First-principles data

With DFT-HSE06, we obtain for a Ni substitutional on Mg in MgO (magnesium oxide) (space group Fm-3m) (net spin 1 μB at charge +1 and 2 μB at charge 0) a mass-weighted atomic displacement between the relaxed +1 and 0 charge states of 1.55 amu^½ Å and a largest shift in atomic position between the relaxed +1 and 0 charge states of 0.17 angstrom. With TASK, we obtain for an O vacancy near the interface of amorphous Al2O3 on monolayer WSe2 (2.1 Å into the amorphous Al2O3 from interface 1, at a site bonded to 3 Al) (remark: one site in one model; one charge is only metastable; not converged with the cell's size; a lower structure may be missing; the same calculation in HSE06 missed its lab check) an E(+2/+1) − E_v, 1L-WSe2 of 2.00 eV and an E(+2/0) − E_v, 1L-WSe2 of 1.53 eV. With ωB97M-V/SMD//B3LYP-D4, we obtain for the aqueous cleavage of the Si-H bond of SiH(SiH3)2-H (a cluster model of silicon) by F⁻ (no further explicit waters, etchant at 1 mol/L, associative path) (remark: this method missed its lab check; no saddle was found, so a constrained structure stands in for it; with so few waters the separated reactants lie too high, so the etchant seems too reactive) a relative electronic energy of TS1 (Si–F bond forming, separated reactants = 0) of -28.7 kJ/mol and a TS2 electronic energy (Si-H bond breaks, vs. free reactants) of 46.4 kJ/mol. With transition-state theory on ωB97M-V//r²SCAN+rVV10, we obtain for the reaction Cl* + H* → HCl(g) (recombinative desorption) at two top atoms that face each other across a trough (In-Cl and P-H) on otherwise clean InP(110) (1.47 nm² cell) (remark: r2SCAN+rVV10 missed its lab check on barriers; the products lie above the transition state; the saddle may be that of another motion) a log10(k/s⁻¹) at 400 °C of 6.2, a log10(k/s⁻¹) at 550 °C of 7.6 and a log10(k/s⁻¹) at 700 °C of 8.6.